Simulation summary

r²SCAN+rVV10 gives the reaction O-H* + acetone → O-(acetone·H)* on methylated amorphous SiO2 with 2.8 Si-CH3/nm² and 1.4 OH/nm² (model of SiOCH) (1.45 nm² supercell) (remark: one patch of a glass that a learned potential made; the slab may have a lower form) a length of the new H-O bond in the product of 0.96 Å and a length of the new C-O bond in the product of 1.44 Å.